DFT results

At the PBEsol level, Hf3Zr5Al4 in Cm, monoclinic shows a bulk modulus of 105 GPa. At the r2SCAN level, Sr2IrH5 in I4mm, tetragonal (+2.4% uniaxial strain along [001]) shows a lowest optical phonon at the zone centre (negative if imaginary) of 112.2 cm⁻¹. At the r2SCAN level, ScInGaN3 in P3m1, trigonal (at 3 GPa) (remark: without LO-TO splitting) shows a highest zone-center phonon of 648 cm⁻¹. At the r2SCAN level, γ-Sr2GeSe4 (-0.75% biaxial strain in the (001) plane) shows a static dielectric constant of 11.2. According to PBEsol, Ba4SbTe2Cl in I4/mmm, tetragonal has a hole mass (harmonic mean over directions) of 0.308 m_e, a shear modulus (Hill average) of 16.61 GPa, a Young's modulus (Hill average) of 41.81 GPa, an elastic constant C11 of 76.13 GPa and an elastic constant C12 of 8.05 GPa. At the MACE-MPA-0 (machine-learned potential) level, HfCuSn in P63mc, hexagonal (+2% uniaxial strain along [1-100]) shows a volume of 18.8 Å³ per atom. According to PET-MAD-S 1.6 (machine-learned potential), Sc2InAlN4 in R-3m, rhombohedral (remark: without LO-TO splitting) has a highest zone-center phonon of 721 cm⁻¹. According to HSE06, YSc2GaN4 in Pm, monoclinic (on the lattice of YIn2GaN4) has a lowest optical phonon at the zone centre (negative if imaginary) of 118.0 cm⁻¹. According to HSE06, NbW4Mo in C2/m, monoclinic (+3% uniaxial strain along [010], other dimensions held) has a density of states within about 0.2 eV of the Fermi level of 0.287 states/eV per atom, an energy relative to the unstrained cell of 20.17 meV/atom and a uniaxial stress, positive in tension of 12.78 GPa. According to PBEsol, SrCu4P2 in R-3m has a volume of 15.2 Å³ per atom. At the AM05 level, NbTiN in P4/nmm, tetragonal shows a formation energy of -0.94 eV per atom. At the r2SCAN level, BaIr2P2 in I4/mmm (on the lattice of BaIr2As2) shows a phonon-limited resistivity at 300 K of 46.9 μΩ cm.